With r2SCAN+rVV10, we obtain for Cu$_3$AlAs$_2$ in I$\bar{4}$2d, no. 122 a ΔH$_f$ of -0.04 eV per atom. With r²SCAN, we obtain for Na2BaSiO4 in P213 a ΔH$_f$ of -2.65 eV per atom. Calculations on α-copper(II) diphosphate in C2/c, no. 15 with r2SCAN+rVV10 yield a ΔH$_f$ of -1.85 eV per atom. Calculations on VCu2Bi in I4/mmm with r2SCAN+rVV10 yield a cell volume per atom of 17.4 Å3/atom. With r²SCAN, we obtain for Ti$_{11}$B$_{18}$C$_2$ in P$\bar{6}$m2, no. 187 a total magnetic moment per atom of 0.00 μB/atom. Calculations on AgMnSbO$_4$F$_2$ in P$\bar{1}$, no. 2 with r2SCAN+U+rVV10 yield a largest local moment of 2.55 μB, a spontaneous magnetization of 0.00 T and an energy gain of the FM state over the most stable alternative spin configuration of -1 meV per magnetic atom. Calculations on Ca$_2$Ga$_2$TaN$_5$ in P1, no. 1 (spin-restricted) with r²SCAN yield a cell volume per atom of 12.2 Å3/atom. Calculations on Cs$_3$LiGe$_4$ in Pnma, no. 62 with r²SCAN yield a volumetric mass density of 4.08 g/cm3, a formation energy ΔE$_{cp}$ relative to the most competing phases of -22 meV atom⁻¹ and a cohesive energy of the solid of 2.73 eV per atom. Calculations on Cr$_2$RuS$_5$ in Pmn2$_1$, no. 31 with r2SCAN+rVV10 yield a volumetric mass density of 4.71 g/cm3, a cohesive energy of the solid of 4.56 eV per atom and a DOS at the Fermi level of 0.032 per eV per atom. Calculations on SiSO$_4$ in P1, no. 1 with r2SCAN+rVV10 yield a volumetric mass density of 2.76 g/cm3, a formation energy ΔE$_{cp}$ relative to the most competing phases of 31 meV atom⁻¹ and a cohesive energy of the solid of 5.25 eV per atom. Calculations on VGa in P4/mmm, no. 123 with r²SCAN yield a shear modulus μ of 72 GPa and an elastic modulus (E) of 184 GPa. With DD-r2SCANH with spin-orbit coupling, we obtain for Ca$_2$ScSbO$_6$ in P2$_1$/c, no. 14 an offset of the lowest direct gap above the band gap computed with DD-r²SCANH of 0.19 eV. With r2SCAN+rVV10, we obtain for MoSbO$_5$ in C2/c, no. 15 a cell volume per atom of 12.5 Å3/atom. Calculations on Mn$_2$AlSi$_3$B$_{24}$ in Pmn2$_1$, no. 31 with r²SCAN yield a volumetric mass density of 2.81 g/cm3, a formation energy ΔE$_{cp}$ relative to the most competing phases of 88 meV atom⁻¹ and a cohesive energy of the solid of 5.77 eV per atom. With G0W0 with spin-orbit coupling, we obtain for Li$_3$Y$_2$InF$_{12}$ in P2/c, no. 13 a calculated bandgap energy of 9.17 eV. With r2SCAN+rVV10, we obtain for Ti$_2$SnO$_5$ in P2$_1$/c, no. 14 a volumetric mass density of 4.94 g/cm3, a formation energy ΔE$_{cp}$ relative to the most competing phases of 32 meV atom⁻¹ and a cohesive energy of the solid of 6.31 eV per atom. With HSE06, we obtain for In10SnS14 in Pm a calculated minimum vertical gap between the valence and conduction bands of 1.80 eV. Calculations on NASICON-type LTP with r²SCAN yield a B$_0$ of 102 GPa. Calculations on the (001) KNaTc$_2$O$_6$ surface in P4/mmm, no. 123 with r²SCAN yield a surface formation energy of 0.92 J m-2. Calculations on Zr$_3$O$_7$ in Pmmn, no. 59 with r2SCAN+rVV10 yield a total magnetic moment per atom of 0.00 μB/atom. Calculations on EuPtTiTe5 in Cm with r²SCAN (remark: the magnetic order is undecided) yield a total magnetic moment per atom of 0.88 μB/atom. Calculations on HfMo$_2$O$_6$ in P2$_1$/c, no. 14 with r²SCAN yield a cell volume per atom of 11.5 Å3/atom. Calculations on LaB3O6 in C2/c with r2SCAN+rVV10 yield a volumetric mass density of 4.25 g/cm3 and a cohesive energy of the solid of 7.04 eV per atom. In the lab, it shows a density of 4.219 g/cm³ (single crystal, calculated from X-ray cell). Calculations on MgTa2Mn in P4/mmm with r²SCAN yield a ΔH$_f$ of 0.01 eV per atom.